{"formula": "Si–N bond cleavage by aqueous OH⁻ in the silicon nitride cluster model Si(NH2)3-NHSiF3", "case": "explicit solvation by 3 further H2O, 1 mol dm⁻³ etchant, by an associative mechanism", "xc": "ωB97M-V/SMD//B3LYP-D4", "remark": "this method missed its lab check", "Gibbs free energy of the reactant complex relative to the separated reactants at 25 °C [kJ/mol]": 17.2, "G(TS1) − G(separated reactants) for Si–O bond formation with H transfer at 25 °C [kJ/mol]": 68.2, "free energy of the adduct intermediate relative to the isolated reactants at 25 °C [kJ/mol]": 28.8, "Gibbs energy at 25 °C of the second transition state, where the silicon–nitrogen bond breaks, referenced to infinitely separated reactants [kJ/mol]": 50.3, "product-complex free energy at 25 °C, referenced to the free reactants [kJ/mol]": -16.3}
{"formula": "fluorine–lutetium neutral-atom pair in isolation", "case": "lowest-energy electronic state found", "xc": "scalar-relativistic r2SCAN", "energy of the HOMO with the atoms 1.1 Å apart [eV]": -3.72, "energy of the HOMO with the atoms 1.2 Å apart [eV]": -3.84, "energy of the HOMO with the atoms 1.3 Å apart [eV]": -3.92, "energy of the HOMO with the atoms 1.4 Å apart [eV]": -4.01, "energy of the HOMO with the atoms 1.5 Å apart [eV]": -4.13, "energy of the HOMO with the atoms 1.6 Å apart [eV]": -4.25}
{"formula": "bare Ag(111)", "case": "ordered monolayer of the thiol C12H10S (R-SH → RS* + ½ H2, R = biphenyl-4-yl), 3.47 molecules per nm², 1 per cell", "xc": "BEEF-vdW on rev-vdW-DF2 geometries", "remark": "this kind of calculation missed its lab check; without the metal adatoms that real thiolates bind; such changes were mostly too negative", "work function shift ΔΦ on coating [eV]": -0.24}
{"formula": "amorphous In-Zn oxide (In:Zn = 2:1)", "case": "O atom (bonded to 2 In and 1 Zn at 1.88 to 2.20 Å), defect-free, quenched sample 1", "xc": "LAK on r2SCAN geometries", "remark": "such values missed their lab check; a learned potential made the glass", "electric quadrupole coupling constant C_Q of the O-17 nucleus [MHz]": 4.58}